Task: estimate the B3LYP-D4/C-PCM with no outer waters result for TiO(C₂H₄NO₂)(OH)₃(H₂O)²⁻ (aq) (distorted octahedral, singlet, ligand bound by 1 amine N; ligand, in any protonation state: glycinate).
Answer: Ti-N(amino) bond length 2.308 angstrom, Ti–O bond length for the oxo ligand 1.684 angstrom, shortest Ti–OH bond length 1.959 angstrom, maximum Ti–OH bond distance 1.968 angstrom and distance between titanium and the coordinated water oxygen 2.667 angstrom